First-principles data

| Compound | Symmetry | Case | Method | Effective mass of electrons [mₑ] |
|---|---|---|---|---|
| Ag2Bi2ZrO4Se2 | I4/mmm | +1.5% biaxial strain in the (001) plane | r2SCAN | 0.23 |